a (100)-oriented tetragonal Ba4Mn2TiSnO11 surface (P4_2/mmc, No. 131) was studied in r2SCAN meta-GGA, where its surface energy equals 1.0 J/m2.

a (101)-oriented monoclinic lanthanum copper aluminum oxide La2CuAlO6 surface (P2_1/c, No. 14) was studied in r²SCAN+U, where its surface energy equals 1.2 J/m2.